{"formula": "amorphous InGaZnO4 of low density (5.53 g/cm³)", "case": "O atom (neighbours Ga at 1.83 Å (which has 4 O), Zn at 1.91 Å (4 O), In at 2.13 Å (5 O); 3.3 Å from the defect) at an O vacancy holding one H (charge -1; as H on metal; the missing O was bonded to 1 Ga and 2 Zn; nearest metals Ga at 1.6 Å, Zn at 2.4 Å, Zn at 2.8 Å, Zn at 3.3 Å and Ga at 3.3 Å)", "xc": "r²SCAN", "remark": "such values missed their lab check; a learned potential made the glass; metals trap two of the electrons, and in HSE06 such forms are almost never as stable as charge +1", "NQCC C_Q for ¹⁷O [MHz]": 3.57, "η (EFG)": 0.80}